{"formula": "Cu", "sg": "Fm-3m", "case": "Ru-S pair (Ru on Cu's site and S on Cu's site), 108-site supercell, 2.30 Å apart, on lattice sites 2.53 Å apart, sharing 4 host neighbours", "xc": "RPBE on rescaled r2SCAN geometries", "remark": "the same calculation in r2SCAN missed its lab check on indium's pairs in Cu and Ag", "binding energy (positive for attraction) [eV]": 0.203}